DFT results

Q: What does r²SCAN+rVV10 give for a freestanding (-101)-oriented monoclinic HfO2 (P21/c) thin film with a thickness of 8 cation layers (pristine surfaces, ε_biaxial = +3%) (remark: not checked against measurements)?
A: The effective coordination number in cation layer 1 (counted from the surface, mean of both faces) is 4.8, the effective coordination number in cation layer 2 (counted from the surface, mean of both faces) is 6.6, the effective coordination number in cation layer 3 (counted from the surface, mean of both faces) is 7.0 and the effective coordination number in cation layer 4 (counted from the surface, mean of both faces) is 6.7.

Task: estimate the r²SCAN+rVV10 result for a vacuum-separated ZrO2 (011) slab containing 8 cation planes and constructed from the nonpolar orthorhombic structure (space group Pbcn) (Miller indices referred to a 5.0 × 5.6 × 5.2 Å cell, 3 H2O adsorbed per 38 Å² surface cell on each side) (remark: not checked against measurements; the Pbcn crystal isn't quite a minimum; sensitive to the arrangement of H).
Answer: effective coordination number in cation layer 1 (counted from the face with the higher vacuum level) 5.8, effective coordination number in cation layer 2 (counted from the face with the higher vacuum level) 5.8, effective coordination number in cation layer 3 (counted from the face with the higher vacuum level) 5.7, effective coordination number in cation layer 4 (counted from the face with the higher vacuum level) 5.8, effective coordination number in cation layer 5 (counted from the face with the higher vacuum level) 5.7 and effective coordination number in cation layer 6 (counted from the face with the higher vacuum level) 5.7